{"formula": "Ba3ZrTi2O9", "sg": "Cmmm", "case": "under 6 GPa", "xc": "r2SCAN meta-GGA", "volume [Å³ per atom]": 13.0}